Calculated properties

scalar-relativistic LDA predicts that a pair of neutral O atoms in vacuum (lowest electronic state found, head-on collision, by centre-of-mass energy) (remark: not checked against measurements) has a distance of closest approach (at 1 eV) of 0.893 Å, a distance of closest approach (at 3 eV) of 0.870 Å, a distance of closest approach (at 10 eV) of 0.811 Å, a distance of closest approach (at 100 eV) of 0.565 Å, a distance of closest approach (at 300 eV) of 0.4137 Å and a distance of closest approach (at 1000 eV) of 0.2487 Å. scalar-relativistic LDA gives the Rb + Sn system (two neutral atoms in free space) (lowest electronic state found, head-on collision, by centre-of-mass energy) (remark: not checked against measurements) a distance of closest approach (at 1 eV) of 2.338 Å, a distance of closest approach (at 3 eV) of 2.132 Å, a distance of closest approach (at 10 eV) of 1.825 Å, a distance of closest approach (at 30 eV) of 1.526 Å, a distance of closest approach (at 100 eV) of 1.201 Å and a distance of closest approach (at 300 eV) of 0.933 Å. scalar-relativistic Hartree-Fock predicts that the La + Hg system (two neutral atoms in free space) (lowest electronic state found, head-on collision, by centre-of-mass energy) (remark: not checked against measurements) has a distance of closest approach (at 1 eV) of 2.679 Å, a distance of closest approach (at 3 eV) of 2.352 Å, a distance of closest approach (at 10 eV) of 1.973 Å, a distance of closest approach (at 30 eV) of 1.635 Å, a distance of closest approach (at 100 eV) of 1.307 Å and a distance of closest approach (at 300 eV) of 1.046 Å. scalar-relativistic PBE0 gives the H + Nb system (two neutral atoms in free space) (lowest electronic state found, head-on collision, by centre-of-mass energy) (remark: not checked against measurements) a distance of closest approach (at 1000 eV) of 0.1829 Å and a distance of closest approach (at 3000 eV) of 0.0973 Å. scalar-relativistic MP2 gives the Cl + Zr system (two neutral atoms in free space) (lowest electronic state found, head-on collision, by centre-of-mass energy) (remark: not checked against measurements) a distance of closest approach (at 10 eV) of 1.527 Å, a distance of closest approach (at 30 eV) of 1.324 Å, a distance of closest approach (at 100 eV) of 1.046 Å, a distance of closest approach (at 300 eV) of 0.795 Å, a distance of closest approach (at 1000 eV) of 0.541 Å and a distance of closest approach (at 3000 eV) of 0.3694 Å. scalar-relativistic LDA gives the Fe + As system (two neutral atoms in free space) (lowest electronic state found, head-on collision, by centre-of-mass energy) (remark: not checked against measurements) a distance of closest approach (at 1 eV) of 1.600 Å, a distance of closest approach (at 3 eV) of 1.539 Å, a distance of closest approach (at 10 eV) of 1.408 Å, a distance of closest approach (at 30 eV) of 1.226 Å, a distance of closest approach (at 100 eV) of 0.992 Å and a distance of closest approach (at 300 eV) of 0.777 Å. scalar-relativistic MP2 predicts that an isolated pair of neutral Sb and Pt atoms (lowest electronic state found, head-on collision, by centre-of-mass energy) (remark: not checked against measurements; lacks spin-orbit coupling, which matters here) has a distance of closest approach (at 1 eV) of 1.879 Å, a distance of closest approach (at 3 eV) of 1.823 Å, a distance of closest approach (at 10 eV) of 1.693 Å, a distance of closest approach (at 30 eV) of 1.512 Å and a distance of closest approach (at 100 eV) of 1.264 Å. scalar-relativistic PBE0 gives the B + C system (two neutral atoms in free space) (lowest electronic state found, head-on collision, by centre-of-mass energy) (remark: not checked against measurements) a distance of closest approach (at 1 eV) of 1.044 Å, a distance of closest approach (at 3 eV) of 1.001 Å, a distance of closest approach (at 10 eV) of 0.894 Å, a distance of closest approach (at 30 eV) of 0.733 Å, a distance of closest approach (at 100 eV) of 0.4915 Å and a distance of closest approach (at 300 eV) of 0.315 Å. scalar-relativistic MP2 predicts that the S + Ta system (two neutral atoms in free space) (lowest electronic state found, head-on collision, by centre-of-mass energy) (remark: not checked against measurements) has a distance of closest approach (at 1000 eV) of 0.577 Å. scalar-relativistic Hartree-Fock gives the Zr + Pt system (two neutral atoms in free space) (lowest electronic state found, head-on collision, by centre-of-mass energy) (remark: not checked against measurements) a distance of closest approach (at 300 eV) of 0.956 Å, a distance of closest approach (at 1000 eV) of 0.721 Å and a distance of closest approach (at 3000 eV) of 0.527 Å. scalar-relativistic CCSD(T) gives the S + Rh system (two neutral atoms in free space) (lowest electronic state found, head-on collision, by centre-of-mass energy) (remark: not checked against measurements) a distance of closest approach (at 1000 eV) of 0.548 Å and a distance of closest approach (at 3000 eV) of 0.3748 Å. scalar-relativistic PBE0 predicts that an isolated pair of neutral Nb and Sb atoms (lowest electronic state found, head-on collision, by centre-of-mass energy) (remark: not checked against measurements) has a distance of closest approach (at 1 eV) of 2.021 Å, a distance of closest approach (at 3 eV) of 1.934 Å, a distance of closest approach (at 10 eV) of 1.758 Å, a distance of closest approach (at 30 eV) of 1.521 Å, a distance of closest approach (at 100 eV) of 1.224 Å and a distance of closest approach (at 300 eV) of 0.951 Å.